We ran r2SCAN+rVV10 on C11H21NO7 in P2_1 and found that its electrons per atom (filled shells, C 2p) is 2.7, its band centre from the valence band top (filled shells, C 2p) is -5.15 eV, its electrons per atom (filled shells, H 1s) is 0.6, its band centre from the valence band top (filled shells, H 1s) is -5.36 eV, its electrons per atom (filled shells, O 2p) is 4.7 and its band centre from the valence band top (filled shells, O 2p) is -3.56 eV.
When K4Zn2GeSi in Amm2 is calculated with r²SCAN, the quadrupole coupling size (Ge) is 6.40 MHz, the highest NQR line (Ge) is 1.07 MHz, the field gradient Vzz (Si) is 0.47 ×10²¹ V/m² and the field gradient's asymmetry (Si) is 0.90.
When Bi2IrO6 in Pc is calculated with r²SCAN, the states at the Fermi level is 0.074 per eV per atom.
When LiInUCl6 in P-31c is calculated with r2SCAN+U, the volume is 30.6 Å³/atom.
When FeAuO3 in C2/m is calculated with r2SCAN+U, the hole mass (along c) is 0.78 m_e and the hole mass (along b) is 7.2 m_e.
We ran r2SCAN+U+rVV10 on C10H14MnO12 in C2/c and found that its magnetisation is 0.17 T.
We ran r2SCAN+rVV10 on C20H13ClO3 in P-1 and found that its mean Bader charge (C) is 0.14 e, its mean Bader charge (H) is 0.08 e, its mean Bader charge (O) is -1.19 e and its mean Bader charge (Cl) is -0.22 e.
We ran r²SCAN on Mg4In2Ga in Cmcm and found that its resistivity times mean free path along worst axis is 15.2 ×10⁻¹⁶ Ω m².
When Sr4CaYCu4Co2O14 in C2/m is calculated with r2SCAN+U, the resistivity times mean free path along worst axis is 356 ×10⁻¹⁶ Ω m² and the spin polarisation of current is -3 %.
When MgMnAu2 in Fm-3m is calculated with r²SCAN, the states at Fermi level with spin-orbit coupling is 0.34 per eV per atom.
We ran r²SCAN on CaPdIn4 in Pmma and found that its volume is 23.7 Å³/atom.
When Pd7SnGe2 in I4/mmm is calculated with r²SCAN, the resistivity times mean free path along worst axis is 15.5 ×10⁻¹⁶ Ω m².